Computed values

At the HSE06+D3 level, an ultrathin sheet of GaTeSiAs shows a calculated band-gap energy of 1.96 eV.

At the WC level, Sb$_{3}$Te$_{2}$ (R$\bar{3}$m) shows a calculated band-gap energy of 0.00 eV.

At the GGA-PBEsol level, LaNbVSi$_{2}$C (P4/mmm) (periodic 1/1 multilayer) shows a calculated band-gap energy of 0.00 eV.

At the HSE level, VMoB$_{3}$ (Amm2) (periodic 1/1 multilayer) shows a calculated band-gap energy of 0.00 eV.

According to GGA-PBEsol, ordered Ta$_{0.5}$Nb$_{0.5}$N (Pbcm) (periodic 2/2 multilayer) has a calculated band-gap energy of 0.00 eV.

According to PBE0, AuInGeSe2S2 (C2) (1 + 1 superlattice) has a calculated band-gap energy of 2.23 eV.

At the r²SCAN level, YNi$_{2}$SiGe (P4/nmm) (periodic 1/1 multilayer) shows a calculated band-gap energy of 0.00 eV.

At the HISS level, an ultrathin sheet of Mg$_{2}$Ga$_{2}$S$_{5}$ (parallel bilayer, S-on-Ga stacking) shows a calculated band-gap energy of 3.01 eV.

At the GGA-PBEsol level, Sr$_{2}$Pt$_{6}$BC (P4mm) (periodic 2/2 multilayer) shows a calculated band-gap energy of 0.00 eV.

According to LDA (VWN), Zr3Ta3AlIr (R3) (1 + 1 superlattice) has a calculated band-gap energy of 0.00 eV.

According to DFT-LDA, HgGeS (Pmmn) has a calculated band-gap energy of 0.00 eV.

According to HSE, Ca2LaScCu2Se6 (Pm) (1 + 1 superlattice) has a calculated band-gap energy of 1.36 eV.

At the WC level, TaAu$_{4}$Ag (P4/mmm) shows a calculated band-gap energy of 0.00 eV.

At the HSE level, BaAg$_{2}$ZnGe (Imm2) shows a calculated band-gap energy of 0.00 eV.

According to GGA-PBEsol, NbTaGa (P6$_{3}$/mmc) has a calculated band-gap energy of 0.00 eV.

At the PBEsol+DMFT level, HfZrTi2Ge2 (P4mm) (1 + 1 superlattice) shows a calculated band-gap energy of 0.00 eV.

At the HSE level, scheelite-type strontium molybdate shows a calculated band-gap energy of 5.22 eV.

According to r²SCAN, Cd$_{5}$Y (Cmmm) has a calculated band-gap energy of 0.00 eV.

According to GGA-PBEsol, TiPd2Al (P63/mmc) has a calculated band-gap energy of 0.00 eV.

According to HSE06+D3, PNBrCl (Cm) (2 + 2 superlattice) has a calculated band-gap energy of 5.01 eV.

According to revTPSS, MgZn3Hg2TeSSe4 (Cm, No. 8) (1 + 1 superlattice) has a calculated band-gap energy of 0.44 eV.

According to HISS, Ru2NiPt8Au (Pmm2) (1 + 1 superlattice) has a calculated band-gap energy of 0.00 eV.

At the GGA-PBEsol level, Zr6CN (P312) shows a calculated band-gap energy of 0.00 eV.

At the HSE level, TaMoCr2C2 (Pm) shows a calculated band-gap energy of 0.00 eV.

According to HSE, chalcopyrite copper indium diselenide has a calculated band-gap energy of 0.78 eV. When CuInSe2 (I-42d) is measured, the band gap is 1.02 eV (chalcopyrite, approximate).

At the HSE12s level, an ultrathin sheet of Mn$_{2}$SSe$_{2}$ shows a calculated band-gap energy of 0.00 eV.

According to HSE, LaWN2 (P4/mmm) has a calculated band-gap energy of 0.00 eV.

According to HSE, gadolinium indate (P$\bar{3}$m1) (periodic 2/2 multilayer) has a calculated band-gap energy of 2.81 eV.

At the r²SCAN level, VPd$_{2}$Pt$_{2}$ (P4/n) (periodic 2/2 multilayer) shows a calculated band-gap energy of 0.00 eV.

At the HSE level, ZrVPt$_{4}$Ga$_{2}$ (P$\bar{3}$m1) (periodic 2/2 multilayer) shows a calculated band-gap energy of 0.00 eV.

At the optB86b-vdW level, Ti$_{2}$CrWMn$_{2}$ (P4mm) (periodic 1/1 multilayer) shows a calculated band-gap energy of 0.00 eV.

At the HISS level, Mn$_{2}$Cu$_{5}$Ni$_{5}$ (Pmc2$_{1}$) (periodic 2/2 multilayer) shows a calculated band-gap energy of 0.00 eV.